Calculated properties

The (0001) surface plane of Ni₃Ge (P6₃/mmc, No. 194) (spin polarisation off) was studied in DFT-r2SCAN, where its workfunction equals 4.98 eV. The (20-21) surface of BaPd5 (P6/mmm) was studied in DFT-r2SCAN, where its workfunction equals 3.72 eV. The (151) surface plane of W₂Ta₂B (Cmcm, No. 63) was studied in DFT-r2SCAN, where its workfunction equals 4.28 eV. The (101̄6) surface plane of Pd₃BiTe₂ (P6₃/mmc, No. 194) was studied in r²SCAN+rVV10, where its workfunction equals 4.78 eV. Within DFT-PBEsol, the (001) surface plane of Sc₄TlKTe₈ (C2/m, No. 12) is found to have a workfunction of 3.58 eV. The (0001) surface of Na2Ca2N (P-3m1) was studied in r²SCAN+rVV10, where its workfunction equals 2.86 eV. Within DFT-r2SCAN, the (101̄4) surface plane of VB₃ (R3̄m, No. 166) is found to have a workfunction of 4.62 eV. The (011̄1) surface plane of Ga₂Ir₂Si (P3̄m1, No. 164) was studied in DFT-PBEsol, where its workfunction equals 4.82 eV. Within DFT-r2SCAN, the (302) surface plane of ZrHfO (P2₁/c, No. 14) is found to have a workfunction of 3.18 eV. Within DFT-r2SCAN, the (100) surface plane of AlCs₈O₄ (Ibam, No. 72) is found to have a workfunction of 1.96 eV. Within DFT-r2SCAN, the (107) surface plane of Ga₂CuMn₄ (I4/mmm, No. 139) is found to have a workfunction of 4.42 eV. The (112) surface plane of CoFe₅B₂ (I4̄m2, No. 119) was studied in DFT-r2SCAN, where its workfunction equals 4.96 eV. The (111̄) surface plane of Zn₂Cu₄Sr (P2₁/c, No. 14) was studied in DFT-r2SCAN, where its workfunction equals 2.77 eV. The (101̄) surface plane of Ga₆Pt₃Sr (P2₁/m, No. 11) was studied in DFT-r2SCAN, where its workfunction equals 3.43 eV. The (021) surface of MgTi2NbN4 (Cmmm) was studied in DFT-r2SCAN, where its workfunction equals 2.72 eV. Within DFT-r2SCAN, the (112̄3) surface plane of MoNb₄Ti₂Hf (R3̄m, No. 166) is found to have a workfunction of 3.83 eV.